Simulation summary

| compound | space group | functional | result |
|---|---|---|---|
| Au3Zr5B | P63/mcm | DFT-r2SCAN | Fermi-level density of states g(E_F) in the presence of SOC 0.73 per eV per atom |
| SnCrCuTe4 | Imma | r2SCAN+rVV10 | Fermi-level density of states g(E_F) in the presence of SOC 0.15 per eV per atom |
| Ir2Zr2Sc | Cmcm | DFT-r2SCAN | Fermi-level density of states g(E_F) in the presence of SOC 0.46 per eV per atom; E_coh with spin-orbit coupling 6.39 eV atom⁻¹ |
| Ir2NiY4 | R-3m | DFT-r2SCAN | Fermi-level density of states g(E_F) in the presence of SOC 0.51 per eV per atom; E_coh with spin-orbit coupling 5.51 eV atom⁻¹ |
| NbTa2Te2Se4 | P3m1 | r2SCAN+rVV10 | Fermi-level density of states g(E_F) in the presence of SOC 0.48 per eV per atom |
| TlPd6Pa | P4/mmm | DFT-r2SCAN | Fermi-level density of states g(E_F) in the presence of SOC 0.14 per eV per atom |
| Bi2Ti3HfAs2 | P3m1 | DFT-r2SCAN | Fermi-level density of states g(E_F) in the presence of SOC 0.35 per eV per atom |
| SnRh2Sc | P4/mmm | DFT-r2SCAN | Fermi-level density of states g(E_F) in the presence of SOC 0.43 per eV per atom |